r²SCAN predicts that AlBP<sub>2</sub> [R3m] (under an applied pressure of 1.5 GPa) has a volume of 16 A^3/atom.
PBEsol predicts that Al<sub>2</sub>GaN<sub>3</sub> [P-3m1] (under an applied pressure of 4 GPa) (remark: without LO-TO splitting) has a highest-frequency Γ mode without LO–TO splitting of 776 cm^-1.
LDA predicts that ordered Sc<sub>0.5</sub>In<sub>0.5</sub>N [C2/m] (remark: doubtful: it includes the strain energy of another functional's geometry) has an E<sub>f</sub> of -1.1 eV atom⁻¹.
AM05 predicts that ZnCd<sub>6</sub>Te<sub>7</sub> [R3m] has a theoretical band gap of 0.6 eV.
r²SCAN gives Mo<sub>4</sub>W<sub>5</sub> [I4/mmm] (under an applied pressure of 10 GPa) a lattice constant a of 9.383 Å, a lattice constant c of 3.128 Å, a calculated density of 15.71 g/cc, a ⟨d<sub>NN</sub>⟩ of 2.707 Å, a minimum first-shell coordination distance d<sub>min</sub> of Mo of 2.705 Å and a maximum first-shell bond length around molybdenum of 2.711 Å.
vdW-DF2 predicts that Cs3RbCu2AsP [Pm] has an E<sub>f</sub> of -0.5 eV atom⁻¹.
HSE06+BSE gives CuGaC4N4 [P-43m] (+0.75% uniaxial strain along [111]) a binding energy E<sub>bind</sub> of the lowest momentum-direct exciton of 1.718 eV, a lowest bright exciton energy of 3.150 eV and a refractive index n at 589 nm with electron-hole interaction of 1.888.
PBEsol+DMFT predicts that VTi<sub>3</sub>C<sub>2</sub>P<sub>2</sub> [P3m1] has a maximum dynamically screened moment of a d shell in the paramagnetic state of 0.173 μB, a max. instantaneous d moment of 1.787 μB and a quasiparticle mass enhancement 1/Z of 1.144.